## CH3CH(CH2)NC(CH3)NCH(CH3)CH3 adsorbate on the aluminum-terminated (001) face of θ-CuAl2
rev-vdW-DF2 results
d_min(C–Al), adsorbate C to surface Al: 2.04 Å
d_min(N–Al), adsorbate N to surface Al: 1.94 Å
r_max(C–C), adsorbate-internal bonds: 1.54 Å
longest C-N bond length in the adsorbate: 1.50 Å